At the r2SCAN+U level, Ba4MnTiO8 (Cmmm) shows a K0 of 112 GPa.

According to DFT-r2SCAN, half-Heusler PbNiHf (spin-paired calculation) has a formation enthalpy of -0.40 eV/atom.

At the HSE06 with spin-orbit coupling where it matters, at 300 K level, Cd₅HgO₆ (C2/m) shows an n-type DOS effective mass md* at the HSE06 level of 0.15 m0.

At the DD-r2SCANH level, Al(SO4)(OH) (C2/c) shows a computed bandgap energy of 10.75 eV.

According to DFT-r2SCAN, W₁₂Sc₇PtO₄₈ (P1) has a formation enthalpy of -2.64 eV/atom.

At the DFT-r2SCAN level, K₄TeO₅ (I4) shows an electron polaron level below the CBM of 2.21 eV, an energy gain on self-trapping of an excess electron of 0.77 eV and a Te-centered electron polaron level depth of 2.21 eV.

According to DFT-r2SCAN, Co₃Ni₂O₈ (Imm2) has a computed bandgap energy of 0.33 eV.

According to DFT-r2SCAN, gallium at an interstitial site in Ti₃Se (Cmcm) has a change in the cell's net magnetic moment due to a single gallium interstitial of 0.00 Bohr magnetons.

According to DFT-r2SCAN, boron at an interstitial site in Ga₃Zn₃Sc₂ (Pmmm) (remark: with the framework broken) has a B binding energy (one added atom) of -1.00 eV.

At the HSE06+D3 level, HgCu₂SiTe₂Se₂ (C2) shows a magnetic moment of 0.00 μ_B/atom.

At the DFT-r2SCAN level, CrMoB₂ (Amm2) shows an elongation of the equilibrium crystal habit of 1.03, a particle flatness (Wulff model) of 1.02, an area-weighted mean surface energy from the Wulff construction of 2.92 J/m^2, a formation energy of a 5 nm nanoparticle of -0.217 eV/atom and a sphericity Ψ of the equilibrium particle shape of 0.93.

At the DFT-r2SCAN level, Ag24CrSb7O32 (P1) (remark: the magnetic order is undecided) shows a maximum on-site magnetic moment of 1.01 Bohr magnetons, a magnetic polarization J of 0.01 T and an energetic preference for ferromagnetism over the lowest-lying alternative ordering of 0.0 meV per magnetic atom.

According to DFT-r2SCAN, the (021) cadmium orthovanadate surface (P2₁) has an E_surf of 0.73 J/m^2.

At the r2SCAN+rVV10 level, the (010) GaCdSbS surface (Pca2₁) (against: water) shows an ionisation energy I at the semilocal level of 5.03 eV and an electron affinity at the semilocal level of 4.01 eV.

According to DFT-r2SCAN, sulfur at an interstitial site in Zr₄MgN₅ (I4/m) (remark: with one N atom pushed out of its site, with the framework broken) has a S binding energy (one added atom) of -4.54 eV.

According to the study of a defect in HSE06 (with r2SCAN's lattice and size correction), yttrium incorporated on the strontium sublattice in U₂CaSrO₈ (R-3m) has a HSE06 donor ionization energy of 1.06 eV and a deepest defect energy level above the VBM or below the CBM, whichever is closer (DFT-HSE06) of 1.06 eV.

At the DFT-r2SCAN level, Cu2MgIn2S5 (Cm) shows a lowest antisite pair formation energy of 0.01 eV.

According to DFT-r2SCAN, oxygen at an interstitial site in PdMoHf₂ (P4/mmm) has an O binding energy (one added atom) of 3.45 eV, a ΔV on adding one O atom of 7.0 Å³ and a change in the cell's net magnetic moment due to a single oxygen interstitial of 0.00 Bohr magnetons.

At the r2SCAN+rVV10 level, kalsilite AlKSiO₄ (P31c) shows a crystallographic density Dx of 2.65 g cm⁻³, an energy relative to competing phases of -52 meV atom⁻¹ and an E_coh per atom of 6.04 eV/atom. Experimentally, AlKSiO4 (phase not stated) has a density of 2.6 g/cm³ (specific gravity).

According to DFT-r2SCAN, ScPdGa (Pnma) has a formation enthalpy of -0.89 eV/atom.

At the DFT-r2SCAN level, the (31-1) Zr₂Y₂N₃ surface (C2/m) (remark: on (31−1), O next to Y and Zr, H to N) shows a H₂O dissociated-state energy with the fragments next to each other (r2SCAN meta-GGA) of -1.16 eV.

At the RPBE level, the (0001) InTeS₂ surface (R-3m) shows a RPBE-calculated hydrogen adsorption energy ΔE_H* of 0.49 eV.

According to DFT-r2SCAN, MgRbBO₃ (P2₁3) has a V/N of 13.9 Å³ per atom.

According to DFT-r2SCAN, the (11-20) yttrium indium oxide surface (P6₃cm) has an ionization energy of 5.95 eV.

According to DFT-r2SCAN, Cu10Cd3Zn2Sn5S20 (C2) has a crystallographic density Dx of 4.70 g cm⁻³, an energy relative to competing phases of 7 meV atom⁻¹ and an E_coh per atom of 3.56 eV/atom.

At the the study of a defect (r2SCAN+rVV10, against HSE06's band edges) level, As on Se's site in delta-GaSe (P63mc) shows a mid-gap defect formation energy in the most favourable chemical-potential limit of 0.45 eV.

At the r2SCAN+D4 level, ThTbC (R3m) shows a K0 of 63 GPa.

According to r2SCAN+rVV10, Y8TiN6 (R-3) has a V/N of 17.4 Å³ per atom.

At the DFT-r2SCAN level, Nb2MoCr (Immm) shows a K0 of 145 GPa.

At the r2SCAN+rVV10 level, Na2GeS3 (P21/c) shows a magnetic moment of 0.00 μ_B/atom.

According to r2SCANh, chalcopyrite magnesium germanium arsenide has a computed bandgap energy of 1.71 eV.

According to RPBE, the (112) Ga₂Ag₆Ca surface (P4/mmm) has a RPBE-calculated nitrogen adsorption energy ΔE_N* of 0.27 eV.